| formula | symmetry | system | functional | remark | result |
|---|---|---|---|---|---|
| monoclinic SnTiSr₂O₆ | #12 | holes | HSE06 with spin–orbit coupling | - | maximum PF/τ at 300 K 26 ×10¹⁰ W/(m K² s); maximum PF/τ at 600 K 52 ×10¹⁰ W/(m K² s); maximum PF/τ at 900 K 67 ×10¹⁰ W/(m K² s) |
| hexagonal BeNaSb | #194 | holes | r2SCAN with spin–orbit coupling | The undoped crystal's own electrons and holes change the coefficient by 10 μV/K or more up to 10¹⁸ per cm³ at 900 K, and the second set's often at heavier doping and lower temperature too. Those values hang on the gap, and on giving electrons and holes the same relaxation time. r2SCAN usually makes a gap too narrow. HSE06 gives these bands a gap of 1.28 eV | Seebeck coefficient α for a doping density of 1e+18/cm³ at 900 K 520 μV K⁻¹; Seebeck coefficient α for a doping density of 1e+19/cm³ at 900 K 385 μV K⁻¹; Seebeck coefficient α for a doping density of 1e+20/cm³ at 900 K 202 μV K⁻¹; Seebeck coefficient α for a doping density of 1e+21/cm³ at 900 K 90 μV K⁻¹ |
| KAsOF4 | P21/c | holes | HSE06 with spin–orbit coupling | The holes are so heavy that they may hop rather than move in bands, which the calculation assumes | Seebeck coefficient α for a doping density of 1e+18/cm³ at 300 K 762 μV K⁻¹; Seebeck coefficient α for a doping density of 1e+19/cm³ at 300 K 563 μV K⁻¹; Seebeck coefficient α for a doping density of 1e+20/cm³ at 300 K 365 μV K⁻¹; Seebeck coefficient α for a doping density of 1e+21/cm³ at 300 K 166 μV K⁻¹ |
| triclinic Ta₂CuO₆ | #2 | at a temperature of 600 K | r2SCAN | - | third- to second-order force ratio F3/F2 in percent at classical thermal displacements 20; percentage share of four-phonon interactions in the scattering of heat-conducting phonons 11; off-diagonal contribution to lattice thermal conductivity in percent 9 |